Computed values

PBE+U run on Mg3ZnO4 (Pm-3m, no. 221), +1% uniaxial strain along [110] finished: energy relative to the unstrained cell = 0.593 meV/atom, uniaxial stress, positive in tension = 2.577 GPa
DFT-PBEsol run on PdSeS (Pca21), +1.12% shear strain between [010] and [001] finished: energy relative to the unstrained cell = 0.046 meV/atom, shear stress = 0.067 GPa
PET-MAD-S 1.6 (machine-learned potential) run on W3AlMo2N6 (Cm, no. 8), +1.5% shear strain between [001] and [010] finished: energy relative to the unstrained cell = 1.328 meV/atom, shear stress = 2.867 GPa
SevenNet-0 (machine-learned potential) run on alpha-GaPO4 (P3121), +2.4% biaxial strain in the (0001) plane finished: energy relative to the unstrained cell = 3.006 meV/atom, mean in-plane stress, positive in tension = 1.419 GPa
DFT (LDA) run on ZrPtSi (F-43m), -1.5% biaxial strain in the (001) plane, other dimensions held finished: energy relative to the unstrained cell = 10.65 meV/atom, mean in-plane stress, positive in tension = -6.261 GPa
DFT-PBEsol run on WSSe, free-standing 2D crystal, +0.8% biaxial strain in its plane finished: energy relative to the unstrained cell = 1.844 meV/atom, mean in-plane stress, positive in tension = 1.308 N/m
PET-MAD-S 1.6 (machine-learned potential) run on CdZnSe2 (P3m1, no. 156), +1% biaxial strain in the (0001) plane finished: energy relative to the unstrained cell = 1.424 meV/atom, mean in-plane stress, positive in tension = 0.890 GPa
DFT (LDA) run on CuAu-ordered Ga2AsSb (P-4m2, no. 115), +2.4% biaxial strain in the (001) plane, other dimensions held finished: energy relative to the unstrained cell = 12.02 meV/atom, mean in-plane stress, positive in tension = 3.053 GPa
PET-OMat-S (machine-learned potential) run on BiSbSeTe2, free-standing 2D crystal, -1.5% uniaxial strain along a shortest lattice vector finished: energy relative to the unstrained cell = 1.113 meV/atom, uniaxial stress, positive in tension = -0.765 N/m
DFT-PBEsol run on orthorhombic perovskite BaPbO3, -0.5% uniaxial strain along [100] finished: energy relative to the unstrained cell = 0.231 meV/atom, uniaxial stress, positive in tension = -0.776 GPa
SevenNet-l3i5+D3(BJ) (machine-learned potential) run on Se (P3121, no. 152), -1.6% biaxial strain in the (0001) plane finished: energy relative to the unstrained cell = 1.559 meV/atom, mean in-plane stress, positive in tension = -0.631 GPa
PET-OMAD-S+D3(BJ) (machine-learned potential) run on In2Ga3P3As2 (Cm), -2.25% biaxial strain in the (100) plane, other dimensions held finished: energy relative to the unstrained cell = 12.88 meV/atom, mean in-plane stress, positive in tension = -4.272 GPa
DFT (LDA) run on anhydrite (CaSO4) (Cmcm), +1.6% uniaxial strain along [100], other dimensions held finished: energy relative to the unstrained cell = 1.415 meV/atom, uniaxial stress, positive in tension = 2.254 GPa
DFT-PBE run on scheelite-type AgTcO4 (I41/a), +3% uniaxial strain along [001] finished: energy relative to the unstrained cell = 0.298 meV/atom, uniaxial stress, positive in tension = 0.205 GPa
PBE+D3(BJ) run on CdAsTe3 (C2/m), -2% biaxial strain in the (001) plane finished: energy relative to the unstrained cell = 5.017 meV/atom, mean in-plane stress, positive in tension = -1.276 GPa
PET-MAD-S 1.6 (machine-learned potential) run on SnPbSi2Ge4 (Fmm2, no. 42), -3% biaxial strain in the (001) plane finished: energy relative to the unstrained cell = 14.56 meV/atom, mean in-plane stress, positive in tension = -3.083 GPa
CHGNet 0.3.0 (machine-learned potential) run on CuAg7O4 (R-3m, no. 166), +1% biaxial strain in the (10-10) plane finished: energy relative to the unstrained cell = 0.175 meV/atom, mean in-plane stress, positive in tension = 0.221 GPa
AM05 run on Be3La2P4 (P-6m2), -0.75% biaxial strain in the (0001) plane finished: energy relative to the unstrained cell = 1.328 meV/atom, mean in-plane stress, positive in tension = -1.275 GPa
DFT-PBEsol run on SiO2 (Fd-3m, no. 227), -0.5% biaxial strain in the (111) plane finished: energy relative to the unstrained cell = 0.777 meV/atom, mean in-plane stress, positive in tension = -1.413 GPa
PET-MAD-S 1.6 (machine-learned potential) run on Nb4AsP3 (Cm, no. 8), +1.6% biaxial strain in the (100) plane, other dimensions held finished: energy relative to the unstrained cell = 10.66 meV/atom, mean in-plane stress, positive in tension = 6.271 GPa
DFT-PBE run on GeO2 (I-4m2, no. 119), +2% biaxial strain in the (100) plane finished: energy relative to the unstrained cell = 1.667 meV/atom, mean in-plane stress, positive in tension = 0.897 GPa
DFT-PBE run on HfSe2, free-standing 2D crystal, -1% biaxial strain in its plane finished: energy relative to the unstrained cell = 2.792 meV/atom, mean in-plane stress, positive in tension = -1.174 N/m
MEAM (force field) run on B2 AlPd (Pm-3m), -0.8% uniaxial strain along [110] finished: energy relative to the unstrained cell = 0.312 meV/atom, uniaxial stress, positive in tension = -0.938 GPa
PET-OMAD-S (machine-learned potential) run on RuCoAl2 (P21, no. 4), +1.5% biaxial strain in the (100) plane finished: energy relative to the unstrained cell = 5.432 meV/atom, mean in-plane stress, positive in tension = 4.384 GPa
MACE-MPA-0 (machine-learned potential) run on CoNi3Si8 (C2/m, no. 12), -0.75% biaxial strain in the (010) plane finished: energy relative to the unstrained cell = 1.295 meV/atom, mean in-plane stress, positive in tension = -2.121 GPa
DFT-PBEsol run on LaIn6 (P4/nbm, no. 125), +3% uniaxial strain along [100] (remark: doubtful) finished: energy relative to the unstrained cell = 5.800 meV/atom
MACE-MPA-0 (machine-learned potential) run on Mg2Cd3Zn3O8 (P3m1, no. 156), -1.2% uniaxial strain along [0001] finished: energy relative to the unstrained cell = 0.682 meV/atom, uniaxial stress, positive in tension = -1.278 GPa
MACE-MPA-0 (machine-learned potential) run on Ba3HfTi2O9 (Amm2, no. 38), +1% uniaxial strain along [001] finished: energy relative to the unstrained cell = 0.650 meV/atom, uniaxial stress, positive in tension = 1.466 GPa
DFT-PBEsol run on WMo2Si6 (C222, no. 21), +3% biaxial strain in the (010) plane, other dimensions held finished: energy relative to the unstrained cell = 38.98 meV/atom, mean in-plane stress, positive in tension = 14.92 GPa
MACE-MPA-0+D3(BJ) (machine-learned potential) run on GaAlN2 (Cm, no. 8), -0.5% uniaxial strain along [010] finished: energy relative to the unstrained cell = 0.229 meV/atom, uniaxial stress, positive in tension = -1.395 GPa
DFT-PBE run on B1 AlN, -3% biaxial strain in the (001) plane, other dimensions held finished: energy relative to the unstrained cell = 31.42 meV/atom, mean in-plane stress, positive in tension = -21.41 GPa
SevenNet-l3i5 (machine-learned potential) run on rock-salt TiN (Fm-3m), +2.4% biaxial strain in the (001) plane finished: energy relative to the unstrained cell = 17.79 meV/atom, mean in-plane stress, positive in tension = 11.99 GPa